Computed values

With MACE-MPA-0+D3(BJ) (machine-learned potential), we obtain for CdI2 (space group P42/nmc) an elastic stiffness c44 of 9.41 GPa and a Poisson's ratio from the Hill-averaged bulk and shear moduli of 0.285. As measured, CdI2 (CdI2 type, P-3m1) has a Poisson's ratio of 0.305 (298 K, Hill average from single-crystal constants, Brillouin scattering).
With GW (G0W0@PBE), we obtain for SnPtS$_4$ (space group C2/m) a calculated electronic band gap of 1.4 eV.
Calculations on P-Ti$_3$AlC with WC yield a density of electronic states g(E) within roughly 0.2 eV on either side of the Fermi level of 0.584 states/eV per atom.
Calculations on ordered Sn$_{0.5}$Ge$_{0.5}$O$_2$ (space group Cmmm) with GW (G0W0@PBEsol) yield a calculated electronic band gap of 2.1 eV.
Calculations on BC8 Si ((001) in-plane biaxial strain of -1%) with EDIP (force field) (remark: without LO-TO splitting) yield an ω$_{max}$(Γ) of 558 cm^-1. As measured, unstrained Si (diamond, Fd-3m) has a highest zone-centre phonon of 520.2 cm⁻¹ (single crystal, 298 K, Raman scattering).
With PBE, we obtain for 10H-SiC (space group P3m1) ([1$\bar{1}$00] axis strained uniaxially by +2.4%) a direction-averaged hole mass m$_h$ (harmonic mean) of 0.661 m0, an E(ε) − E(0) of 8.408 meV per atom and an applied uniaxial stress (σ > 0 for tension) of 10.69 GPa. Experimentally, unstrained SiC (α, P63mc) has a hole mass of 1 m_e (weighted average).
Calculations on GaP with PBE+D3(BJ) yield a Poisson's ratio from the Hill-averaged bulk and shear moduli of 0.256, an empirically estimated Vickers hardness of 7.591 GPa, a polycrystalline longitudinal elastic wave velocity v$_l$ of 6.150 km/s, a transverse acoustic velocity v$_T$ in polycrystalline form of 3.524 km/s and an elastic Debye temperature θ$_D$ of 424.8 K. Experiment gives it a Poisson's ratio of 0.31 (single crystal), a Knoop hardness of 945 kgf/mm² (sphalerite, 25 g load), a longitudinal speed of sound of 6.32 km/s (298 K), a transverse speed of sound of 3.75 km/s and a Debye temperature of 468 K (zincblende).
With r²SCAN+rVV10, we obtain for Ca4Bi2O (space group I4/mmm) a lowest zone-center optical phonon frequency (negative if imaginary) of 62.60 cm^-1.
With revPBE, we obtain for ordered Sn$_{0.5}$Si$_{0.5}$O$_2$ (space group Cmmm) a ΔH$_f$ of -1.7 eV atom⁻¹.
Calculations on ScGaAl$_4$N$_6$ (space group P3m1) with PBE yield a V/N of 11 Å3/atom.
Calculations on GeSi$_2$O$_6$ (space group C2) ([001] axis strained uniaxially by +1.5%) with HSE06@PBE yield a calculated minimum direct energy gap of 6.656 eV.
With r2SCAN, we obtain for ordered Sr$_{0.5}$Ca$_{0.5}$O (space group R$\bar{3}$m) (uniaxially strained by +2.4% along [0001], zero transverse strain) a CBM effective mass of 0.55 m0.
Calculations on Ca$_2$ZnO$_3$ (space group Immm) ((001) in-plane biaxial strain of +3.6%) with PET-OMat-S (machine-learned potential) yield an E(ε) − E(0) of 23.45 meV per atom and a mean in-plane normal stress in the tension-positive convention of 7.819 GPa.
With r2SCAN, we obtain for ordered WZr$_{0.5}$Ti$_{0.5}$N$_2$ (space group Cmmm) (external pressure of 2 GPa) a density of electronic states g(E) within roughly 0.2 eV on either side of the Fermi level of 0.503 states/eV per atom.
Calculations on MgLaAlO$_4$ (space group I4mm) with r2SCAN yield a ΔH$_f$ of -2.7 eV atom⁻¹.
With PBEsol, we obtain for Ba$_2$TiSnO$_6$ (space group P4/mmm) ([001] axis strained uniaxially by +2%) a V/N of 13 Å3/atom.